Task: estimate the r²SCAN result for orthorhombic AuCu9Ca2 in Pmmm.
Answer: density 7.70 g/cm³, energy above competing phases 21 meV/atom, cohesive energy 3.73 eV/atom and states at Fermi level 0.38 per eV per atom